First-principles data

formula & symmetry & system & functional & remark & result \\
\hline
tetragonal HfZr3CN3 & P4mm, tetragonal & neutral C-site vacancy, 32-atom cell & HISS & - & N(E) within ~0.4 eV of EF 0.249 states/eV per atom \\
monoclinic TiMo6Al & C2/m, monoclinic & - & r²SCAN & - & N(E) within ~0.4 eV of EF 0.693 states/eV per atom \\
6H-BaRuO3 & P63/mmc, hexagonal & - & mBEEF & - & N(E) within ~0.4 eV of EF 0.643 states/eV per atom \\
hexagonal Y2CuAs2 & P63/mmc, hexagonal & - & HSE06 & - & N(E) within ~0.4 eV of EF 0.276 states/eV per atom \\
trigonal V8Ga2C3N3 & P-3m1, trigonal & B-on-C substitution (site 1 of 2), 16.7% B & AM05 & - & N(E) within ~0.4 eV of EF 0.613 states/eV per atom \\
tetragonal SrLaRu2Ge2 & P4mm, tetragonal & neutral Sr-site vacancy, 24-atom cell & r²SCAN & - & N(E) within ~0.4 eV of EF 0.499 states/eV per atom \\
hexagonal CaMgAl & P-62m, hexagonal & In-on-Al substitution (next to 6 Ca and 3 Mg), 1 in 9 & r²SCAN & - & N(E) within ~0.4 eV of EF 0.482 states/eV per atom \\
A15 V3Pt & - & Ta-on-vanadium substitution, 1 in 24 & OFR2 & - & N(E) within ~0.4 eV of EF 1.200 states/eV per atom \\
tetragonal LaYMn4Si4 & P4/mmm, tetragonal & Re-on-Mn substitution, 1 in 12 & HSEsol & - & N(E) within ~0.4 eV of EF 0.292 states/eV per atom; spin polarization near the Fermi level -15.37 %; total spin moment ms of the cell 43.29 μB; highest spin moment of any atom 4.092 μB \\
tetragonal Cu3SbTe4 & I-42m, tetragonal & Zn-on-Cu substitution (site 2 of 2), 1 in 12 & r²SCAN & - & N(E) within ~0.4 eV of EF 0.359 states/eV per atom \\
hexagonal SrNiCuSi & P-6m2, hexagonal & Au-on-Cu substitution, 1 in 8 & HSEsol & - & N(E) within ~0.4 eV of EF 0.389 states/eV per atom \\
trigonal Sr9In3O2 & P-3, trigonal & Ga-on-In substitution (site 1 of 2), 1 in 9 & HSE06 & - & N(E) within ~0.4 eV of EF 0.701 states/eV per atom \\
orthorhombic La2Au4AgGa3 & C222, orthorhombic & Si-on-Ga substitution (4-fold site), 1 in 9 & r2SCAN+SOC & - & N(E) within ~0.4 eV of EF 0.495 states/eV per atom \\
cubic TiNbFe4 & F-43m, cubic & Os-on-Fe substitution, 1 in 16 & mBEEF & doubtful & N(E) within ~0.4 eV of EF 0.915 states/eV per atom; spin polarization near the Fermi level -20.92 %; total spin moment ms of the cell 23.93 μB; highest spin moment of any atom 2.336 μB \\
cubic La3Te4 & I-43d, cubic & - & OFR2 & - & N(E) within ~0.4 eV of EF 0.851 states/eV per atom \\
Co2PtTe4 & Fd-3m & neutral Pt-on-Co antisite, 28-atom cell & HSE06 & - & N(E) within ~0.4 eV of EF 0.276 states/eV per atom \\
TaW4Mo & P-3m1 & neutral W vacancy (next to 3 Ta and 5 W), 36-atom cell & HSEsol & - & N(E) within ~0.4 eV of EF 0.377 states/eV per atom \\
cubic NbCoNiAl & F-43m, cubic & neutral Nb-site vacancy, 32-atom cell & optB88-vdW & - & N(E) within ~0.4 eV of EF 0.951 states/eV per atom; spin polarization near the Fermi level -3.65 %; total spin moment ms of the cell 2.315 μB; highest spin moment of any atom 0.348 μB \\
TiAl3-type HfGa3 & - & - & r2SCAN+SOC & - & N(E) within ~0.4 eV of EF 0.253 states/eV per atom \\
hexagonal HfZr2B6 & P6/mmm, hexagonal & - & r2SCAN+D3(BJ)-ATM & - & N(E) within ~0.4 eV of EF 0.093 states/eV per atom \\
trigonal TiPdTe4 & P-3m1, trigonal & neutral Ti antisite on the Pd site, 24-atom cell & rev-vdW-DF2 & - & N(E) within ~0.4 eV of EF 0.607 states/eV per atom \\
Sr2AsPF2 & Pm & - & optB88-vdW & - & N(E) within ~0.4 eV of EF 0.159 states/eV per atom \\
tetragonal YNi4Sb2 & P42/mnm, tetragonal & - & optPBE-vdW & - & N(E) within ~0.4 eV of EF 0.785 states/eV per atom \\
MoPt2-type WPt2 & - & - & PBEsol & - & N(E) within ~0.4 eV of EF 0.508 states/eV per atom \\